DFT results

At the r2SCAN meta-GGA level, beryl (Be$_3$Al$_2$Si$_6$O$_{18}$) (temperature: 300) shows a lattice thermal conductivity along the most conductive direction at 300 K (BTE, r2SCAN) of 20.05 W m-1 K-1, an isotropic average of the lattice thermal conductivity tensor at 300 K without isotopic disorder (phonon Boltzmann equation, r2SCAN meta-GGA) of 16.64 W m-1 K-1, a 4ph scattering rate Γ$_{4ph}$ normalised by the total rate for heat-carrying modes at 300 K (BTE with r2SCAN force constants) of 5.7 %, a phonon mean free path at 50% cumulative lattice thermal conductivity at 300 K (BTE, r2SCAN) of 146.3 nm, a κ$_L$ along a at 300 K (BTE, r2SCAN) of 14.68 W m-1 K-1 and a κ$_{ph}$(300 K) parallel to b from the Peierls–Boltzmann equation at the r²SCAN level of 14.68 W m-1 K-1. In experiments on Be3Al2Si6O18 (P6/mcc), the thermal conductivity is 0.0431 W/(cm K) (beryl, single crystal, in the basal plane, 318.6 K, aquamarine variety). According to Boltzmann equation in the hybrid HSE06, Ga4 P4 S1 Zn1 [R3m] (temperature: 300) has an orientationally averaged κ$_{ph}$ at T = 300 K from the BTE with HSE06 force constants of 36.96 W m-1 K-1, a smallest eigenvalue of κ$_{lat}$ (HSE06, phonon BTE, T = 300 K) of 31.70 W m-1 K-1, a lattice thermal conductivity anisotropy ratio κ$_{max}$/κ$_{min}$ at 300 K (BTE, HSE06) of 1.25, an average phonon linewidth-to-frequency ratio at 300 K from the Boltzmann transport equation with HSE06 of 0.80 % and a proportion of lattice thermal conductivity due to interband phonon tunnelling at 300 K (Boltzmann transport, HSE06) of 0.26 %. At the r²SCAN+U level, ordered Lu$_2$Hf$_{0.5}$Ti$_{1.5}$O$_7$ [Cm] shows a bulk elastic modulus of 165 GPa. At the HSE06 hybrid DFT level, Al1 O4 Sb1 [P2/c] shows a calculated energy band gap of 4.3 eV.